First-principles data

At the a dielectric-dependent hybrid+SOC level, a Na$_{0.5}$Ag$_{0.5}$NbO$_3$/KNbO$_3$ heterostructure, pseudomorphic on SrTiO$_3$(001) (remark: this method failed a lab check: barrier for electrons) shows an electron barrier from the first layer into the second of -0.229 eV.
At the r2SCAN with hybrid band edges level, a Mg$_{0.7}$Si$_{0.3}$O$_{0.95}$N$_{0.24}$ gate dielectric on InAlAs$_2$ (remark: a learned potential made the glass; this method failed its lab check) shows an electron barrier of 1.688 eV and a hole barrier of 2.33 eV.